Computed values

Al(hfac)(CH3) adsorbed on Ru(0001), hfac: hexafluoroacetylacetonate by rev-vdW-DF2 (remark: this method missed its lab check) -> ΔE_f (vs. Al(s), CH4(g), H2O(g), HF(g), H2(g)) 5.57 eV
O-site Cl dopant in amorphous InGaZnO (In/Ga/Zn = 1/1/2), site: O, original neighbors: Zn 1.94 Å, Zn 2.00 Å, In 2.12 Å, Ga 2.14 Å, Fermi level: CBM, reference states: ½Cl2 and ½O2 by HSE06 (remark: a learned potential made the glass; not checked against measurements; one site in one model) -> formation energy of the defect in the +1 charge state 2.07 eV
O-site N dopant in amorphous InGaZnO (In/Ga/Zn = 2/1/3), at an O site with original bond lengths of 1.88 and 1.92 Å (Zn–O) and 2.04 Å (In–O), E_F at the CBM, relative to ½N2 and ½O2 by r2SCAN (remark: a learned potential made the glass; not checked against measurements, and a related check on crystals missed; a single hole may be bound too weakly; one site in one model) -> formation energy of the defect in the 0 charge state 4.36 eV
N on O's site in amorphous In-Ga-Zn oxide (In:Ga:Zn = 4:1:1), at an O site originally bonded to In at 2.08 Å, In at 2.12 Å, In at 2.13 Å, Fermi level at the conduction band minimum, against ½N2 and ½O2 by r2SCAN (remark: a learned potential made the glass; not checked against measurements, and a related check on crystals missed; a single hole may be bound too weakly; one site in one model) -> formation energy of the defect in the 0 charge state 4.38 eV
P2 adsorbed on Si-terminated CoSi2(111) by RPBE//rev-vdW-DF2 (remark: the same calculation in rev-vdW-DF2 missed its lab check; some starts fell apart, so it may be short-lived) -> formation energy with PH3(g) and H2(g) as reference states -0.93 eV
O-site N dopant in amorphous InGaZnO (In/Ga/Zn = 3/1/2), O position, pre-defect bond distances (Å): 1.85 (Ga), 2.02 (Zn), 2.05 (Zn), 2.11 (In), E_C − E_F = 0, ref. ½N2 and ½O2 by HSE06 (remark: a learned potential made the glass; not checked against measurements, and a related check on crystals missed; a single hole may be bound too weakly; one site in one model) -> formation energy of the defect in the 0 charge state 4.90 eV
Hf(N(CH3)2)N adsorbed on Hf/N-terminated HfN(100) by rev-vdW-DF2 (remark: this method missed its lab check; the program warned about an electronic state) -> energy of formation from Hf(s), CH4(g), NH3(g) and H2(g) 0.40 eV
interstitial H near the a-Al2O3/a-SiO2 interface, depth of 4.9 Å in amorphous Al2O3 from interface 2, 1 O neighbor(s) in charge state +1, 2 Al neighbor(s) in charge state -1, E_F = E_VBM of a-Al2O3, referenced to molecular H2 by r2SCAN (remark: one site in one model; the H stays a proton, with its electrons on the stack's own atoms; not checked against measurements) -> formation energy, charge state 0 2.15 eV
Ni(CH3C(O)CC(CH3)O)(acac) adsorbed on Al/Ni-terminated NiAl(110), acac: acetylacetonate by rev-vdW-DF2 (remark: this method missed its lab check) -> energy of formation from Ni(s), CH4(g), H2O(g) and H2(g) 8.78 eV
Ti(N(CH3)2)(NH2) adsorbed on N/Ti-terminated TiN(100) by optB88-vdW//rev-vdW-DF2 (remark: the same calculation in rev-vdW-DF2 missed its lab check) -> energy of formation from Ti(s), CH4(g), NH3(g) and H2(g) -0.35 eV
CN on Si-terminated Mo5Si3(110) by rev-vdW-DF2 (remark: this method missed its lab check) -> formation energy taking CH4(g), NH3(g) and H2(g) as reference states 1.91 eV
oxygen interstitial (O_i) in amorphous In-Ga oxide with In:Ga = 3:1, at a site where it rests at charge 0 as a peroxide ion, with O bonded to Ga at 2.03 Å, Ga at 2.03 Å, In at 2.22 Å, and O bonded to In at 2.25 Å, In at 2.29 Å, Fermi level at the conduction band minimum, against ½O2 by HSE06 (remark: a learned potential made the glass; not checked against measurements, and a related check on crystals missed; one site in one model) -> formation energy of the defect in the 0 charge state 0.95 eV, formation energy of the defect in the -2 charge state -0.65 eV
SiHI2 adsorbed on the Si-terminated HfSi(210) surface (b < c < a) by optB88-vdW//rev-vdW-DF2 (remark: the same calculation in rev-vdW-DF2 missed its lab check; an adsorbate has partly split) -> formation energy taking HI(g), SiH4(g) and H2(g) as reference states -3.67 eV
cyclo[C(CH3)(SiI2)CHCHCHCH] adsorbed on Si-terminated PtSi(011) (axes b < a < c) by RPBE//rev-vdW-DF2 (remark: the same calculation in rev-vdW-DF2 missed its lab check) -> formation energy (gas-phase reference states: CH4, SiH4, HI, H2) 5.49 eV
CH3CH adsorbed on Al-terminated Al3Ti(110) by rev-vdW-DF2 (remark: this method missed its lab check) -> formation energy with CH4(g) and H2(g) as reference states 1.57 eV
CH2N on Si-terminated NbSi2(10-12) by optB88-vdW//rev-vdW-DF2 (remark: the same calculation in rev-vdW-DF2 missed its lab check; the surface itself rearranges) -> formation energy taking CH4(g), NH3(g) and H2(g) as reference states 0.44 eV